ordered Sn0.125Ge0.25Si0.625 (P-42m)
functional: rSCAN
remark: doubtful: it includes the strain energy of another functional's geometry
enthalpy of formation: 0.08 eV/atom

Ti4NbVSi4 (P4/m)
functional: PET-MAD-S 1.6 (machine-learned potential)
enthalpy of formation: -0.78 eV/atom

BaTiP2O8 (P-3)
functional: GGA-PBEsol
enthalpy of formation: -2.84 eV/atom

Na4LiRuO4 (C2)
functional: r²SCAN
enthalpy of formation: -1.52 eV/atom

gallium monoxide (Immm)
functional: PBEsol+D3
remark: doubtful: it includes the strain energy of another functional's geometry
enthalpy of formation: -1.61 eV/atom

Y3MnAl3SiGe (P-6)
functional: TM
remark: doubtful: it includes the strain energy of another functional's geometry
enthalpy of formation: -0.69 eV/atom

Mg3YLu3Co2 (Pm)
functional: HSE
enthalpy of formation: -0.03 eV/atom

V2MoSe6 (C2/m), sheet, 1 layer
functional: PET-OMAD-S (machine-learned potential)
remark: doubtful: it includes the strain energy of another functional's geometry
enthalpy of formation: -0.68 eV/atom

BiSb3S3Te3 (Pm), 2D sheet, 1 monolayer
functional: r2SCAN+D3(BJ)
enthalpy of formation: -0.18 eV/atom

InAlPSb (Cc)
functional: SCAN
remark: doubtful: it includes the strain energy of another functional's geometry
enthalpy of formation: -0.34 eV/atom

CsC2N5 (C2/c)
functional: r²SCAN
enthalpy of formation: 0.02 eV/atom

TaTiMoPt (I4/mmm)
functional: PET-OMAD-S (machine-learned potential)
enthalpy of formation: -0.53 eV/atom

PtCoAl3 (P21/m)
functional: PET-OMat-S (machine-learned potential)
enthalpy of formation: -0.71 eV/atom

Cd2Zn3S4Se (Imm2)
functional: HSE
enthalpy of formation: -0.87 eV/atom

Mn2AlSi (I4/mmm)
functional: r²SCAN
enthalpy of formation: -0.30 eV/atom

Hf2Zr2Ni3As8 (P-4m2)
functional: GGA-PBEsol
enthalpy of formation: -0.78 eV/atom

Sc3Pt2 (P-3m1)
functional: SevenNet-l3i5 (machine-learned potential)
enthalpy of formation: -1.09 eV/atom

Si8Ge5CSn2 (Pm)
functional: GGA-PBEsol
enthalpy of formation: 0.22 eV/atom

Ni10Al2SeS3 (Amm2)
functional: SevenNet-l3i5 (machine-learned potential)
remark: doubtful: it includes the strain energy of another functional's geometry
enthalpy of formation: -0.44 eV/atom

Al4Se4TeS (Pmm2)
functional: GGA-PBEsol
enthalpy of formation: -0.76 eV/atom

KLi2SbSe4 (I-42m)
functional: mBEEF
remark: doubtful: it includes the strain energy of another functional's geometry
enthalpy of formation: -0.94 eV/atom

RhTeS2 (R-3m)
functional: BEEF-vdW
remark: doubtful: it includes the strain energy of another functional's geometry
enthalpy of formation: -0.27 eV/atom

RbIn3 (I-4m2)
functional: r²SCAN
enthalpy of formation: -0.25 eV/atom

Ca2Ru4B2SnSi3 (I4mm)
functional: r²SCAN
enthalpy of formation: -0.52 eV/atom

In2Se5 (Cc)
functional: r2SCAN+D3(BJ)
enthalpy of formation: -0.47 eV/atom

TaSn3SSe7 (Pm)
functional: r²SCAN
remark: doubtful: it includes the strain energy of another functional's geometry
enthalpy of formation: -0.54 eV/atom

Sr2SiF8 (C2/m)
functional: r2SCAN+SOC
remark: doubtful: it includes the strain energy of another functional's geometry
enthalpy of formation: -3.89 eV/atom

Sc4AsTe2Se2 (C2/m)
functional: WC
remark: doubtful: it includes the strain energy of another functional's geometry
enthalpy of formation: -1.40 eV/atom

Cu2BiO3 (P21/c)
functional: SevenNet-0 (machine-learned potential)
enthalpy of formation: -0.81 eV/atom

ZrTiGe2O8 (I-4)
functional: GGA-PBEsol
enthalpy of formation: -2.47 eV/atom

Ba3Ta2CrO9 (P-3m1)
functional: GGA-PBEsol
enthalpy of formation: -2.92 eV/atom

Mo2CrRuN4 (P-3m1)
functional: HSE
remark: doubtful: it includes the strain energy of another functional's geometry
enthalpy of formation: -0.04 eV/atom